Simulation summary

crystal, symmetry, system, functional, remark, result
bixbyite indium oxide, Ia-3, "vanadium incorporated on the indium sublattice, charge +2, on the In site with 6 O at 2.13 to 2.23 Å, atom: O with 1 V at 1.80 Å and 3 In at 2.36 to 2.38 Å, 1.8 Å from the defect", r2SCAN ΔSCF, such values missed their lab check, core-level O 1s binding-energy shift (relative to the perfect crystal) 1.11 eV; initial-state part of the O 1s shift (relative to the perfect crystal) 1.50 eV; final-state (screening) part of the O 1s shift (relative to the perfect crystal) -0.39 eV
zinc-blende silicon carbide, -, Zr_C, DD-RSH-CAM, less sure for a partly filled d or f shell; a charge may not be stable, transition level above valence band (+4/+3) 0.25 eV; transition level below conduction band (+4/+3) 2.19 eV; transition level above valence band (+2/+1) 1.55 eV; transition level below conduction band (+2/+1) 0.90 eV; transition level above valence band (+1/0) 1.66 eV; transition level below conduction band (+1/0) 0.78 eV
CCHCHCCHC* on Ir(111), -, -, optB88-vdW//rev-vdW-DF2, the same calculation in rev-vdW-DF2 missed its lab check, formation energy (against CH4(g) and H2(g)) 6.01 eV
Si4O5N2 glass, -, "reaction Si-N + HF → Si-F + H-N of one molecule with one Si-N bond, one representative 1.71 Å bond, attacked Si coordinated by 1 O and 3 N, leaving N by 3 Si at 113° and 119° to that bond", r2SCAN+rVV10, a learned potential made the glass; the attacked bond doesn't fully break, zero-point correction to the transition-state energy (relative to the free gas and the empty glass) -0.01 eV; zero-point correction to the reaction energy (from the free gas and the empty glass) 0.13 eV
CH3Br adsorbed on C49 TiSi2(021) with Si termination (a < c < b setting), -, -, detailed balance with unit sticking on optB88-vdW//rev-vdW-DF2, the same calculation in rev-vdW-DF2 missed its lab check on binding energies, log10 of the desorption rate constant in s⁻¹ (200 °C) 11.4; log10 of the desorption rate constant in s⁻¹ (300 °C) 12.0; log10 of the desorption rate constant in s⁻¹ (400 °C) 12.4
"columnar-ordered Sc-substituted wurtzite AlN (Sc on 50% of cation sites, filled columns parallel to the c axis)", -, "supercell of Al24Sc24N48, σij = 0 for all components", r2SCAN+rVV10, -, mean Born effective charge of Al (perpendicular to c) 2.71 e; mean Born effective charge of Al (along c) 2.71 e; mean Born effective charge of Sc (perpendicular to c) 3.05 e; mean Born effective charge of Sc (along c) 3.31 e; mean Born effective charge of N (perpendicular to c) -2.88 e; mean Born effective charge of N (along c) -3.01 e
N at the asymmetric Σ75 52.2° GB with planes (3 -4 0)/(2 -11 10) in face-centred cubic Rh, -, "lowest-energy configuration found, 3.69 solute atoms/nm²", r2SCAN, not checked against measurements; the solute changed the boundary's structure; a lower structure may exist, segregation energy from its most stable site in bulk Rh (negative if bound) (mean per solute atom) -1.34 eV
a-SiO2 with OH coverage of 4.1 nm⁻², -, "C atom (in C3H8HfN; bonded to 2 H, N and C) of the adsorbed product of the step O-H* + (O)2Hf(NEtMe)2* → (O)3Hf(NEtMe)* + HNEtMe (earlier: Hf(NEtMe)4 binds at O-H and loses NEtMe as HNEtMe, then the grafted group loses NEtMe as HNEtMe to another O-H), θ = 0.69 nm⁻²", HSE06 ΔSCF on r2SCAN+rVV10 geometries, "not checked against measurements; one small patch, and a learned potential made the glass; the surface is metastable, as it has a lower form; the product may have lower forms", "core-level C 1s binding-energy shift (relative to C bonded to 2 H, N and C in gaseous Hf(NEtMe)4) 0.52 eV"
gaseous TeMe(CF3), -, name: methyl(trifluoromethyl)tellurium, ωB97M-V//ωB97X-D3(BJ), not checked against measurements, vertical ionization energy 8.76 eV; adiabatic ionization energy 8.62 eV; adiabatic electron affinity 0.44 eV; anion vertical detachment energy 1.66 eV
monoclinic hafnium oxide, -, "Cd_Hf, spin state with total moment 1 μB for defect charge -1 and 0 μB for defect charge -2", HSE06, one charge is never the lowest (negative U); such values missed their lab check, "relaxation energy (charge -1, from the geometry of charge -2) 0.91 eV; Huang Rhys factor (charge -1, from the geometry of charge -2) 27; effective phonon energy (charge -1, along the -1/-2 configuration coordinate) 26 meV; relaxation energy (charge -2, from the geometry of charge -1) 1.30 eV; Huang Rhys factor (charge -2, from the geometry of charge -1) 38; effective phonon energy (charge -2, along the -1/-2 configuration coordinate) 29 meV"
amorphous InGaZnO4 with a low mass density of 5.53 g cm⁻³, -, "O atom (bonded to 1 In, 2 Ga and 1 Zn; 3.66 Å from the defect) at an O vacancy (charge 0; the missing O was bonded to 1 Ga and 3 Zn; nearest metals Zn at 1.7 Å, Ga at 1.8 Å, Zn at 2.2 Å, Zn at 3.3 Å and Zn at 3.5 Å)", HSE06 on r2SCAN geometries, such values missed their lab check; a learned potential made the glass, quadrupole coupling C_Q of ¹⁷O -2.75 MHz
silicon, Fd-3m, "ordered alloy with Bi substituting for 1 of 16 Si atoms, F-43m Si15Bi cell, zero net charge, [111] tensile loading, transverse and shear stresses relaxed", r2SCAN, not checked against measurements; earlier instabilities weren't tested, ideal tensile strength (first peak of the true stress) 15.7 GPa; engineering tensile strain at the peak stress 16 %; change in the ideal tensile strength from the pure host's -26.5 %
ruthenium, Fm-3m, V replacing Ru at the coherent twin interface with (111) twin plane, RPBE on r2SCAN geometries, not checked against measurements; the reference site may not be converged, "segregation energy (on the site nearest the fault plane, negative if bound) -0.106 eV"
gaseous CF3CCCF2, -, -, ωB97M-V//ωB97X-D3(BJ), not checked against measurements, adiabatic ionization energy 8.57 eV
Sr-Zr co-doped wurtzite AlN with 12.5% Sr and 12.5% Zr on the cation sites, -, "cell and ions relaxed to zero stress, single Al36Sr6Zr6N48 SQS cell", LDA, not checked against measurements, lattice constant a 3.256 Å; lattice constant c 5.118 Å
Pca2_1 ZrO2 (011) slab in vacuum (8 cation layers), -, "polar c axis, coverage of 1 NH3 per 38 Å² on each face", r2SCAN on r2SCAN+rVV10 geometries, "not checked against measurements; includes the effect of the field from its faces' net charge; it may have no barrier to the lower form; rough, as the bare film leaves this phase; only metastable", "energy change from the bare film (per NH3 taken up, negative if favorable) -0.230 eV"
the gas-phase insertion TiI4 + SiH2 → Ti(SiH2I)I3, -, -, ωB97M-V on a saddle from the learned potential OrbMol-v2, not checked against measurements; DFT didn't confirm this saddle, "transition-state electronic energy relative to the separated reactants (singlet path, step 2 of 2) -178.2 kJ/mol"
magnesium-doped tetragonal HfO2 (space group P42/nmc) with Mg on 6.25% of its cation sites and compensating vacancies on 3.12% of its O sites, -, "in-plane cell vectors of the polar phase's (111) plane scaled by +2% biaxial strain, own orientation of lowest energy, one special quasi-random Hf30Mg2O62 cell", r2SCAN+rVV10, "the tetragonal cell is distorted, and is tetragonal only on average", mean Bader charge of Mg 1.77 e; mean Bader charge of Hf 2.73 e; mean Bader charge of O -1.38 e
gaseous InH(OH)⁺, -, "singlet, cation of: hydrido(hydroxo)indium", ωB97X-D3(BJ), -, In-H distance (center to ligand) 1.638 Å; In-O distance 1.881 Å; H-In-O angle 174 degrees
Cl⁻ + WFCl2⁺ ion-pair channel of gas-phase WFCl3 under electron impact, -, -, B2GP-PLYP-D3(BJ)//ωB97X-D3(BJ), not checked against measurements; a ground state's spin is unsure, thermochemical threshold energy at 0 K 8.56 eV
Ga2O3(s), C2/m, etch reaction 1/2 Ga2O3(s) + 3 HCl(g) + 2 CO(g) → GaCl3(CO)2(g) + 1.5 H2O(g), r2SCAN+rVV10, -, overall reaction energy per atom removed -0.55 eV
alpha-gallium nitride, -, "Fe_Ga, 0 charge state, S = 5/2, near-C3v symmetry", r2SCAN on HSE06 geometries, -, net spin on all the Fe atoms 3.99 electrons; net spin on all the Ga atoms 0.13 electrons; net spin on all the N atoms 0.88 electrons
gaseous InMeI2, -, name: diiodo(methyl)indium, B2GP-PLYP-D3(BJ)//ωB97X-D3(BJ), "not checked against measurements; probably a little low, as the bonds to iodine come out too short", vertical electron affinity 0.31 eV; anion vertical detachment energy 2.49 eV
SrTiO3-based perovskite alloy with 1 Ta on the Ti sublattice and 1 N on the O sublattice per 4 formula units, -, "lowest-energy config. found, stress = 0, SG P4, pseudocubic a ≤ b ≤ c", r2SCAN+rVV10, not checked against measurements, lattice constant a 3.901 Å; lattice constant b 3.901 Å; lattice constant c 3.990 Å; volume per formula unit 60.71 Å³; mean bond angle at the anions that join octahedra 170.5 degrees
MoN(0001)/w-AlN(0001)/MoN(0001) junction in short circuit with Mo termination of both electrodes, -, "8 cation planes thick, NiAs-type MoN strained to fit the film, abrupt single-domain model, at the interface that the polarization points toward", r2SCAN+rVV10, not checked against measurements, distance from the film's outermost cations to the electrode's first plane 2.64 Å; buckling of the electrode's first plane 0.17 Å; Bader charge of the nearer half of the electrode -3.79 e/nm²; mean Bader charge of the film's outermost N -2.40 e; greatest height of the film's N beyond its outermost cations -0.63 Å
ScCd3, P63/mmc, r2SCAN structure, PBEsol, -, ballistic conductance per area (across the (0001) plane) 0.543 ×10¹⁵ S/m²; ballistic conductance per area (across the (10-10) plane) 0.514 ×10¹⁵ S/m²; ballistic conductance per area (across the (11-20) plane) 0.524 ×10¹⁵ S/m²; ballistic conductance per area (across the (10-11) plane) 0.544 ×10¹⁵ S/m²
W_Si in free-standing monolayer WSi2N4, -, -, r2SCAN+rVV10, not checked against measurements, formation energy when neutral (from bcc W and diamond-structure Si) 5.30 eV
clean α-Al2O3(0001) surface, -, "N atom (bonded to 2 C and Si, and to Al of the surface; one of 2 alike) of intact adsorbed SiMe2(NMe2)2, θ = 0.73 nm⁻²", PBEsol ΔSCF on r2SCAN+rVV10 geometries, "its lab check passed, but had no case like this; at best metastable, as a reacted form is lower", "core-level N 1s binding energy (from the vacuum level of the adsorbate-free surface, calibrated to one measured line) 405.40 eV"
the reaction acac* + CH3OH* → Hacac* + CH3O* on Pt(111), -, "Hacac: acetylacetone (enol), acac: acetylacetonate", harmonic transition-state theory on RPBE//rev-vdW-DF2, -, "log10 of the forward rate constant in s⁻¹ (200 °C, per site at unit coverages) 6.1; log10 of the forward rate constant in s⁻¹ (300 °C, per site at unit coverages) 7.1; log10 of the forward rate constant in s⁻¹ (400 °C, per site at unit coverages) 7.9; log10 of the backward rate constant in s⁻¹ (300 °C, per site at unit coverages) 13.1"
gas-phase dissociation MoCl2(NMe2)⁻ → MoCl(NMe2) + Cl⁻, -, -, ωB97M-V//ωB97X-D3(BJ), not checked against measurements, dissociation energy at 0 K 2.15 eV
"decomposition of adsorbed SiI2N(C(CH3)(NCH(CH3)2))(CH(CH3)2) to adsorbed N,N'-diisopropylacetamidinate and adsorbed SiI2 on the silicon-terminated (111) surface of NiSi2", -, "iPr-amd: N,N'-diisopropylacetamidinate", rev-vdW-DF2, this method missed its lab check; a reactant or product has no intact minimum; further bonds break past the saddle, activation barrier from the adsorbed reactant 0.68 eV
gas-phase ion-pair formation e⁻ + MoCl(OMe) → Mo(OMe)⁺ + Cl⁻ + e⁻, -, -, B2GP-PLYP-D3(BJ)//ωB97X-D3(BJ), not checked against measurements, thermochemical threshold energy at 0 K 7.89 eV